* acac-release step SiHOC(CH3)(CHC(CH3)(O))* ⟶ acac* + SiH* at the Rh(100) surface, acac: acetylacetonate: rev-vdW-DF2 (remark: the barrier may be too low, as DFT didn't follow the whole path) O-Si distance in the transition state (breaking bond) 2.29 Å, magnitude of the transition state's imaginary frequency (rigid slab) 69 cm-1, net Bader charge on the adsorbate in the transition state 0.08 e, zero-point correction to the forward barrier 0.00 eV
* bond scission of adsorbed SiCl2OH that gives SiCl2* and OH* on the Si-terminated (110) surface of Mo5Si3: rev-vdW-DF2 O-Si distance in the transition state (breaking bond) 2.45 Å, magnitude of the transition state's imaginary frequency (rigid slab) 150 cm-1, net Bader charge on the adsorbate in the transition state -0.79 e, zero-point correction to the forward barrier -0.03 eV